First-principles data

- AgF2 (argentic fluoride) (P21/c), +1% equibiaxial strain in (001), other strain components zero: PET-OMat-S (machine-learned potential) E(ε) − E(0) 0.837 meV/atom, average in-plane normal stress (+ tensile, − compressive) 0.801 GPa
- Ba2InO3F (P4/nmm), biaxial ε∥ = +1%, (001) plane: WC E(ε) − E(0) 1.708 meV/atom, average in-plane normal stress (+ tensile, − compressive) 1.560 GPa
- lonsdaleite germanium, [1-100] axis strained uniaxially by +3%: PET-MAD-S 1.6 (machine-learned potential) E(ε) − E(0) 6.180 meV/atom, uniaxial stress σ (positive in tension) 2.927 GPa
- In3AlPAs3 (R3m), [1-100] axis strained uniaxially by -1.5%: r²SCAN+D4 E(ε) − E(0) 1.654 meV/atom, uniaxial stress σ (positive in tension) -1.346 GPa
- CsRbHCl (R3m), biaxial ε∥ = +1.6%, (0001) plane: MS-PBEl E(ε) − E(0) 0.924 meV/atom, average in-plane normal stress (+ tensile, − compressive) 0.270 GPa
- ordered Cd0.25Zn0.75S (Amm2), biaxial ε∥ = -0.8%, (001) plane: PET-MAD-S 1.6 (machine-learned potential) E(ε) − E(0) 0.644 meV/atom, average in-plane normal stress (+ tensile, − compressive) -0.619 GPa
- CsMgAgS2 (Cmme), biaxial ε∥ = +1.5%, (010) plane: DFT-PBEsol E(ε) − E(0) 1.753 meV/atom, average in-plane normal stress (+ tensile, − compressive) 0.691 GPa
- CsSiS3 (P-1), [100] axis strained uniaxially by -0.75%: DFT-PBEsol E(ε) − E(0) 0.364 meV/atom, uniaxial stress σ (positive in tension) -0.576 GPa
- Mg2Cd5STe6 (R3m), biaxial ε∥ = +1.2%, (0001) plane: DFT-r2SCAN E(ε) − E(0) 2.148 meV/atom, average in-plane normal stress (+ tensile, − compressive) 0.850 GPa
- titanium(IV) oxide(B), [010] axis strained uniaxially by +0.5%: PET-MAD-S 1.6 (machine-learned potential) E(ε) − E(0) 0.214 meV/atom, uniaxial stress σ (positive in tension) 1.142 GPa
- HfW2O8 (hafnium tungstate) (P-3m1), biaxial ε∥ = +1.6%, (0001) plane: r²SCAN+D3(BJ)-ATM+SOC E(ε) − E(0) 3.033 meV/atom, average in-plane normal stress (+ tensile, − compressive) 1.884 GPa
- B2 CoFe (Pm-3m), biaxial ε∥ = -3%, (111) plane: PET-OMat-S (machine-learned potential) (remark: doubtful: this method may have relaxed the cell to another structure than the given one) E(ε) − E(0) 24.63 meV/atom, average in-plane normal stress (+ tensile, − compressive) -7.746 GPa
- ordered Cd0.6Hg0.4Se (R3m), biaxial ε∥ = +1%, (10-10) plane: DFT-r2SCAN E(ε) − E(0) 1.220 meV/atom, average in-plane normal stress (+ tensile, − compressive) 0.669 GPa
- tetragonal barium dioxide (I4/mmm), [110] axis strained uniaxially by +1.5%: DFT-r2SCAN E(ε) − E(0) 1.306 meV/atom, uniaxial stress σ (positive in tension) 1.869 GPa
- B3 zinc monoxide, [110] axis strained uniaxially by -2.4%: Tersoff (force field) E(ε) − E(0) 3.976 meV/atom, uniaxial stress σ (positive in tension) -4.648 GPa
- Mg2ZnN2 (I4/mmm), -1.2% biaxial strain in the (100) plane: DFT-r2SCAN E(ε) − E(0) 4.176 meV/atom, average in-plane normal stress (+ tensile, − compressive) -4.565 GPa